PBE gives TiNbSr2O6 [P4/mmm] (+2.25% shear deformation between [110] and [001]) a mean nearest-neighbor separation of 2.144 Å, a distance from strontium to the closest atom in its first coordination shell of 2.726 Å and a d_max from Sr to its first coordination shell of 2.951 Å.